Computed values

Ag14 Au1 Bi1 (space group Amm2), neutral Ag vacancy (site 1 of 7), 32-atom cell, from the pure elements; r2SCAN+SOC (remark: doubtful: it includes the strain energy of another functional's geometry); formation enthalpy 0.88 eV
Ge5 La8 Si1 (space group I-4), neutral interstitial N atom, 28-atom cell, from the pure elements; DFT-LDA (remark: doubtful: it includes the strain energy of another functional's geometry); formation enthalpy -1.81 eV
Cd5 Se2 Te6 Zn3 (space group R3m), neutral Cd vacancy (site 4 of 5), 48-atom cell, from the pure elements; DFT (PBEsol); formation enthalpy 2.13 eV
Pt3 S7 Se1 Sn1 (space group Cm), neutral Pt vacancy (site 1 of 3), 24-atom cell, from the pure elements; r2SCAN+D3(BJ); formation enthalpy 3.96 eV
Rh2In5 (space group C2/m), neutral In vacancy (12-fold site), 28-atom cell, Rh-rich; r2SCAN+D3(BJ)-ATM (remark: doubtful: it includes the strain energy of another functional's geometry); formation enthalpy 0.46 eV
CaIn3 (space group P63/mmc), neutral B interstitial, 24-atom cell, Ca-rich; r2SCAN meta-GGA; formation enthalpy 1.93 eV
Nb14WRh (space group Cmmm), neutral Nb vacancy (site 2 of 6), 32-atom cell, from the pure elements; MACE-MPA-0 (machine-learned potential); formation enthalpy 2.83 eV
Si5Ge4Sn (space group Cm), neutral Ge vacancy (next to 1 Ge, 2 Si and 1 Sn), 30-atom cell, from the pure elements; r2SCAN+rVV10; formation enthalpy 2.19 eV
C1 N1 Sc4 Se2 (space group P2/m), neutral N-on-C antisite defect, 32-atom cell, from the pure elements; DFT (PBEsol); formation enthalpy -2.21 eV
Cd1 Cl6 Cs1 Sc1 (space group P312), neutral Cd-on-Cl antisite defect, 27-atom cell, from the pure elements; DFT (PBEsol); formation enthalpy 4.27 eV
Cu1 In1 (space group I4/m), neutral native In interstitial, 24-atom cell, In-rich; r2SCAN meta-GGA; formation enthalpy 0.75 eV
Fr2 Ge1 P2 (space group Ibam), neutral Ge-on-P antisite defect, 30-atom cell, from the pure elements; r2SCAN meta-GGA; formation enthalpy 1.28 eV
Ge3 Mo1 Pt2 (space group Pmc2_1), neutral Ge vacancy (next to 2 Ge, 1 Mo and 5 Pt), 24-atom cell, from the pure elements; DFT (PBEsol); formation enthalpy 2.63 eV
Ca6NbO8 (space group Fm-3m), neutral Ca vacancy, 30-atom cell, from the pure elements; TM (remark: doubtful: it includes the strain energy of another functional's geometry); formation enthalpy 1.39 eV
Cd1 Sn4 Te5 (space group I4/mmm), neutral Cd-on-Te antisite defect (next to 4 Cd and 2 Sn), 50-atom cell, from the pure elements; MACE-MPA-0 (machine-learned potential); formation enthalpy 1.07 eV
CeAgAs2 (space group P4/nmm), neutral Ce vacancy, 32-atom cell, from the pure elements; r2SCAN meta-GGA (remark: doubtful: it includes the strain energy of another functional's geometry); formation enthalpy 4.62 eV
SrAuZnGa2 (space group I-4m2), neutral H interstitial, 25-atom cell, from the pure elements; DFT (PBEsol); formation enthalpy 0.04 eV
Ni4 Pd1 Ti1 (space group F-43m), neutral Ti-on-Pd antisite defect, 24-atom cell, from the pure elements; DFT-LDA (remark: doubtful: it includes the strain energy of another functional's geometry); formation enthalpy -1.00 eV
As1 Sc5 Se4 (space group Immm), neutral Sc vacancy (site 2 of 3), 30-atom cell, from the pure elements; N12 (remark: doubtful: it includes the strain energy of another functional's geometry); formation enthalpy 0.61 eV
Au7Cu2 (space group P-62m), neutral B interstitial, 27-atom cell, Au-rich; HSE06 hybrid DFT (remark: doubtful: it includes the strain energy of another functional's geometry); formation enthalpy 1.60 eV
LiH2SeI (space group Pmma), neutral I vacancy, 40-atom cell, from the pure elements; HSE06 hybrid DFT; formation enthalpy 2.76 eV
Ba2 Mo1 O6 Ti1 (space group Fm-3m), neutral Mo vacancy, 40-atom cell, from the pure elements; r2SCAN meta-GGA (remark: doubtful); formation enthalpy 3.31 eV
Bi1 In1 Mg14 (space group P-6m2), neutral Mg vacancy (next to 1 Bi, 1 In and 10 Mg), 48-atom cell, from the pure elements; PET-OMat-S (machine-learned potential); formation enthalpy 0.53 eV
V3Mo5N8 (space group P-3m1), neutral Mo vacancy (site 2 of 3), 32-atom cell, from the pure elements; PET-OMat-S (machine-learned potential); formation enthalpy 1.47 eV
TiNi9Zn2 (space group P4/mmm), neutral Zn vacancy, 48-atom cell, from the pure elements; SevenNet-0 (machine-learned potential); formation enthalpy 2.15 eV
Ge3 Si2 (space group Imm2), neutral native Ge interstitial, 30-atom cell, Ge-rich; r2SCAN meta-GGA (remark: doubtful); formation enthalpy 4.57 eV
Ag12 Au3 In1 (space group P4/mmm), neutral interstitial Kr atom, 32-atom cell, from the pure elements; BEEF-vdW (remark: doubtful: it includes the strain energy of another functional's geometry); formation enthalpy 9.02 eV
As1 B4 P2 Sb1 (space group P-4m2), neutral B-on-P antisite defect, 32-atom cell, from the pure elements; r2SCAN meta-GGA; formation enthalpy 2.90 eV
Ga1 Pt1 Si1 (space group P4/nmm), neutral Pt-on-Si antisite defect, 24-atom cell, from the pure elements; AM05 (remark: doubtful: it includes the strain energy of another functional's geometry); formation enthalpy 1.17 eV
As1 Ga2 N1 (space group Pm), neutral As-on-N antisite defect (site 2 of 3), 24-atom cell, from the pure elements; BEEF-vdW (remark: doubtful: it includes the strain energy of another functional's geometry); formation enthalpy -0.04 eV
Te6 Ti1 Zr2, neutral Ti-on-Zr antisite defect in a sheet, 27-atom cell, from the pure elements; DFT (PBEsol); formation enthalpy 0.56 eV
O8 Si3 Zn2 (space group C2/m), neutral native Si interstitial, 39-atom cell, from the pure elements; DFT (PBEsol); formation enthalpy 1.68 eV